Simulation summary

P1 Ta1 (I4₁md), self-supporting film (orientation (001), thickness 1.14 nm), asymmetric slab of 8 atomic layers, ordered O adlayer (9 atoms/nm²) on the Ta-terminated top surface, 300 K, transport along the lower-conductivity in-plane <100> direction; r2SCAN meta-GGA (remark: not checked against measurements); width-normalized ballistic conductance: 4.26 G₀/nm; ballistic Landauer conductance per cross-sectional area G/A: 0.290 ×10¹⁵ S/m²; ballistic conductance per unit area relative to bulk: 5.67; CRTA conductivity divided by the bulk value at identical τ: 4.94
Al2 Cu1 (I4/mcm), self-supporting film (orientation (110), thickness 3.11 nm), ordered hydrogen adsorption at 4.9 atoms/nm² on the upper face of a slab of 29 atomic planes, each side ending in Al initially 1.35 Å from the Al plane beneath, conduction along [001] at 300 K; PBEsol on rescaled r²SCAN geometries (remark: not checked against measurements); ballistic Landauer conductance per unit width at μ − EF = -0.2 eV: 29.0 G₀/nm; ballistic Landauer conductance per unit width at μ − EF = -0.1 eV: 31.2 G₀/nm; ballistic Landauer conductance per unit width at μ − EF = +0.1 eV: 29.3 G₀/nm; ballistic Landauer conductance per unit width at μ − EF = +0.2 eV: 28.5 G₀/nm
C1 W1 (P6̄m2), self-supporting film (orientation (0001), thickness 1.28 nm), 9-atomic-layer slab, W termination on both surfaces, ordered O overlayer adsorbed on the upper one at a coverage of 6.8 atoms/nm², 300 K, current ∥ [112̄0]; PBEsol + non-self-consistent spin-orbit coupling on rescaled r²SCAN geometries (remark: not checked against measurements); ballistic Landauer conductance per unit width at μ − EF = -0.2 eV: 6.16 G₀/nm; ballistic Landauer conductance per unit width at μ − EF = -0.1 eV: 6.20 G₀/nm; ballistic Landauer conductance per unit width at μ − EF = +0.1 eV: 5.68 G₀/nm; ballistic Landauer conductance per unit width at μ − EF = +0.2 eV: 5.92 G₀/nm
Ni2 Si1 (Pnma), self-supporting film (orientation (100), thickness 0.49 nm), 12 atomic layers, symmetric Ni termination, as-cut d12 = 0.63 Å to the subsurface Ni layer, T = 300 K, I ∥ [010]; RPBE on rescaled r²SCAN geometries (remark: not checked against measurements); ballistic Landauer conductance per unit width at μ − EF = +0.1 eV: 4.46 G₀/nm
Al3 Sc1 (Pm3̄m), self-supporting film (orientation (111), thickness 0.71 nm), 3 atomic layers thick, [12̄1] transport direction, T = 300 K; r2SCAN meta-GGA (remark: not checked against measurements; very sensitive to the Fermi level); width-normalized ballistic conductance: 2.48 G₀/nm; ballistic Landauer conductance per cross-sectional area G/A: 0.272 ×10¹⁵ S/m²; ballistic conductance per unit area relative to bulk: 0.483; CRTA conductivity divided by the bulk value at identical τ: 0.176
Nb1 P1 (I4₁md), self-supporting film (orientation (112), thickness 1.09 nm), asymmetric slab of 10 atomic layers, ordered N adlayer of 3.4 atoms/nm² on the Nb-terminated top surface, T = 300 K, transport along [11̄0]; RPBE on rescaled r²SCAN geometries (remark: not checked against measurements; functionals differ widely on its moments); ballistic Landauer conductance per unit width at μ − EF = -0.2 eV: 1.46 G₀/nm; ballistic Landauer conductance per unit width at μ − EF = -0.1 eV: 1.67 G₀/nm; ballistic Landauer conductance per unit width at μ − EF = +0.1 eV: 3.01 G₀/nm; ballistic Landauer conductance per unit width at μ − EF = +0.2 eV: 3.13 G₀/nm
Os2Al3 (I4/mmm), free-standing 1.1 nm thick (110) film, 5 atomic layers, 300 K, current along [1-10]; PBEsol + non-self-consistent spin-orbit coupling on rescaled r²SCAN geometries (remark: not checked against measurements); ballistic Landauer conductance per unit width at μ − EF = -0.2 eV: 7.18 G₀/nm; ballistic Landauer conductance per unit width at μ − EF = -0.1 eV: 7.45 G₀/nm; ballistic Landauer conductance per unit width at μ − EF = +0.1 eV: 5.57 G₀/nm; ballistic Landauer conductance per unit width at μ − EF = +0.2 eV: 4.90 G₀/nm
Al3Ir (P63/mmc), free-standing 3.1 nm thick (0001) film, 24 atomic layers, both faces Al-terminated and cut 1.32 Å above the next Al/Ir layer, 300 K, current along [11-20]; RPBE on rescaled r²SCAN geometries (remark: not checked against measurements); width-normalized ballistic conductance: 12.3 G₀/nm; ballistic Landauer conductance per cross-sectional area G/A: 0.305 ×10¹⁵ S/m²; ballistic conductance per unit area relative to bulk: 1.18; CRTA conductivity divided by the bulk value at identical τ: 1.24; majority-spin fraction of the ballistic conductance: 58 %
Al3 Ru2 (I4/mmm), self-supporting film (orientation (001), thickness 2.86 nm), atomic layers: 20, termination: Al on Ru (both faces), unrelaxed first interlayer spacing: 1.26 Å, temperature: 300 K, current direction: [010]; PBEsol + non-self-consistent spin-orbit coupling on rescaled r²SCAN geometries (remark: not checked against measurements); width-normalized ballistic conductance: 18.0 G₀/nm; ballistic Landauer conductance per cross-sectional area G/A: 0.489 ×10¹⁵ S/m²; ballistic conductance per unit area relative to bulk: 0.995; CRTA conductivity divided by the bulk value at identical τ: 1.03
N1 Ta1 (Fm3̄m), self-supporting film (orientation (100), thickness 0.22 nm), conduction along [001] at 300 K, thickness of 1 atomic plane; RPBE on rescaled r²SCAN geometries (remark: not checked against measurements); ballistic Landauer conductance per unit width at μ − EF = -0.2 eV: 4.10 G₀/nm; ballistic Landauer conductance per unit width at μ − EF = -0.1 eV: 4.31 G₀/nm; ballistic Landauer conductance per unit width at μ − EF = +0.1 eV: 4.97 G₀/nm; ballistic Landauer conductance per unit width at μ − EF = +0.2 eV: 5.27 G₀/nm
Rh (Fm3̄m), self-supporting film (orientation (110), thickness 2.96 nm), 22 atomic layers thick, [001] transport direction, T = 300 K; RPBE on rescaled r²SCAN geometries (remark: not checked against measurements; functionals differ widely on its moments); width-normalized ballistic conductance: 57.5 G₀/nm; ballistic Landauer conductance per cross-sectional area G/A: 1.49 ×10¹⁵ S/m²; ballistic conductance per unit area relative to bulk: 0.639; CRTA conductivity divided by the bulk value at identical τ: 0.415
Ni (Fm3̄m), self-supporting film (orientation (100), thickness 0.69 nm), 4 atomic layers thick, [011] transport direction, T = 300 K; RPBE on rescaled PBEsol geometries (remark: not checked against measurements); ballistic Landauer conductance per unit width at μ − EF = -0.2 eV: 14.4 G₀/nm; ballistic Landauer conductance per unit width at μ − EF = -0.1 eV: 15.7 G₀/nm; ballistic Landauer conductance per unit width at μ − EF = +0.1 eV: 13.3 G₀/nm; ballistic Landauer conductance per unit width at μ − EF = +0.2 eV: 12.4 G₀/nm